Simulation summary

* bare TiSi2 (001) substrate (C54 phase), O atom (bonded to S, and to Ti of the surface) of intact adsorbed SO2, areal coverage of 0.64 per square nanometer: r²SCAN on r²SCAN+rVV10 geometries (remark: the thin slab distorts; the surface is metastable, as it has a lower form; at best metastable, as a reacted form is lower) ground-state q_Bader(O) -1.25 e, final-state partial charge on O from Bader analysis, including the charge of the core hole -0.78 e, number of electrons gained by the adsorbate on core-hole formation from Bader analysis, which overestimates the charge transfer 0.60
* a-InZnO (In:Zn = 1:1), In atom (bonded to 6 O; 2.00 Å from the defect) at an O vacancy (charge +2; the missing O was bonded to 3 In and 1 Zn; nearest metals In at 2.0 Å, Zn at 2.2 Å, In at 2.4 Å, In at 2.5 Å and In at 3.5 Å): HSE06 on r²SCAN geometries (remark: such values missed their lab check, which had only other elements; a learned potential made the glass) nuclear quadrupole interaction constant C_Q(¹¹⁵In) 138 MHz
* amorphous In-Ga-Zn oxide (In:Ga:Zn = 4:1:1), In atom (bonded to 5 O; 2.84 Å from the defect) at an O vacancy (charge 0; the missing O was bonded to 4 In; nearest metals In at 1.8 Å, In at 2.1 Å, In at 2.2 Å, In at 2.8 Å and In at 3.5 Å): HSE06 on r²SCAN geometries (remark: such values missed their lab check, which had only other elements; a learned potential made the glass; includes a lasting rearrangement of the glass) nuclear quadrupole interaction constant C_Q(¹¹⁵In) -216 MHz
* bare amorphous Al2O3, one impact of a neutral 35 eV Ar atom, incident along the normal, aimed at a point 0.1 Å from the middle of the widest gap between the top atoms, on a line that passes 0.60 Å from O 1.6 Å below the top and 1.78 Å from Al 1.7 Å below the top, slab at 0 K, depths below the host's highest atom, negative above it: r²SCAN molecular dynamics (remark: one trajectory, not a mean; a learned potential made the glass) instantaneous projectile kinetic energy (t = 1 fs) 35.03 eV, instantaneous projectile kinetic energy (t = 6 fs) 34.86 eV, instantaneous projectile kinetic energy (t = 11 fs) 33.13 eV, instantaneous projectile kinetic energy (t = 16.1 fs) 24.77 eV, instantaneous projectile kinetic energy (t = 18.3 fs) 19.57 eV, instantaneous projectile kinetic energy (t = 23 fs) 11.84 eV